{"formula": "near-interfacial V_O defect with one F atom added, a-ZrO2 on a-Al2O3", "case": "0.9 Å into the amorphous Al2O3 from interface 1", "xc": "TASK", "remark": "one site in one model; the same calculation in HSE06 missed its lab check", "defect level (+1/0) above E_V of a-ZrO2 [eV]": 4.37}
{"formula": "near-interfacial V_O defect with one N atom added, a-ZrO2 on a-SiO2", "case": "0.3 Å into the amorphous ZrO2 from interface 1", "xc": "TASK", "remark": "one site in one model; the glass itself may hold the carrier; the defect moves or rebonds away from this site; includes a wider rearrangement of the stack; the same calculation in HSE06 missed its lab check", "defect level (+3/+1) above E_V of a-ZrO2 [eV]": 0.78}